Computed values

1. Sc2Pd in Fd-3m, Mg substituting for Sc (14-fold site), 1 in 16: SevenNet-0+D3(BJ) (machine-learned potential) ΔE_sub 0.29 eV
2. GaAl3Sb4 in P3m1, Ge at the Ga position, 1 in 4: PET-OMAD-S (machine-learned potential) ΔE_sub 0.59 eV